Calculated properties

calcium beryllium chloride (CaBe2Cl6) (No. 8) | HSE06, on the structure from r2SCAN+rVV10 | HSE06 electronic dielectric constant 2.39
Tl2MgF4 (I4/mmm) | HSE06, on the structure from r2SCAN | HSE06 electronic dielectric constant 3.19
BaBrO2(ClO2) (Cm) | HSE06, on the structure from r2SCAN | HSE06 electronic dielectric constant 2.99
K2Sn(BO3)2 (No. 166) | HSE06, on the structure from r2SCAN | HSE06 electronic dielectric constant 2.74
NaIn(SeO3)2 (Pnma) | HSE06, on the structure from r2SCAN | HSE06 electronic dielectric constant 3.08
KNO3 (No. 160) | HSE06, on the structure from r2SCAN | HSE06 electronic dielectric constant 2.14
Ra(ClO2)2 (C2/m) | HSE06, on the structure from r2SCAN | HSE06 electronic dielectric constant 2.75
Tl6TeS2 (No. 157) | HSE06, on the structure from r2SCAN+rVV10 | HSE06 electronic dielectric constant 12.56